| compound | space group | system | functional | energy of formation [eV] |
|---|---|---|---|---|
| Sn6As3I2Cl | C2/m, monoclinic | neutral antisite iodine on the arsenic sublattice (site 2 of 2), pure-element reservoirs, 36-atom supercell | PET-OMAD-S (machine-learned potential) | 0.14 |